Simulation summary

Within HSE, TaGaO2 [R-3m, no. 166] (fixed VGaO2 cell) is found to have a computed Eg of 0.0 eV.

Within GW (G0W0@HSE06), Na2La2AsCl5 [I4/mmm, no. 139] is found to have a computed Eg of 0.8 eV.

Within SCAN, TiNbSi4 [F222] (-3.6% uniaxial strain along [010], other dimensions held) is found to have a computed Eg of 0.0 eV.

Within r²SCAN, In7N2PAs4 [Imm2, no. 44] (under 4.5 GPa) is found to have a computed Eg of 0.0 eV.

CrMoO6 [P4/mmm] (at 5 GPa) was studied in DFT-LDA, where its computed Eg equals 0.0 eV.

Within DFT-LDA, Nb3Si2 [P4/mbm, no. 127] (under 5 GPa) is found to have a computed Eg of 0.0 eV.

C4H6N2Te2Ge [Pmmn] was studied in DFT-LDA, where its computed Eg equals 2.7 eV.

Within PBEsol+DMFT, Sr2PdGa3 [P-6m2, no. 187] is found to have a computed Eg of 0.0 eV.